First-principles data

compound  symmetry  system  theory  remark  ⁶⁷Zn quadrupolar coupling constant C$_{Q}$ [MHz]  Voronoi spin population of the atom [electrons]
zinc(II) oxide  -  Fe$_{Zn}$, charge +1, spin 5/2, about C3v symmetry, nucleus: Zn with 4 O at 1.95 to 2.04 Å, 3.24 Å from the atom with the most spin, mean of 3 alike  r2SCAN on HSE06 geometries  -  14.0  0.006
IGZO  No. 10  Hg$_{Ga}$, Ga and Zn ordered in rows, charge 0, spin 1/2, about Cs symmetry, nucleus: Zn with 5 O at 1.98 to 2.18 Å, 2.07 Å from the atom with the most spin, mean of 2 alike  r2SCAN on HSE06 geometries  -  14.5  0.003
diamond cubic Si  Fd-3m  As on Si's site next to Zn on Si's site, charge +1, spin 1, about C3v symmetry, nucleus: Zn with 3 Si at 2.43 to 2.44 Å and 1 As at 2.44 Å, part of the defect and with the most spin  DD-PBE0 on HSE06 geometries  the ground state is unsure; probably depends on the cell's size  -1.29  0.189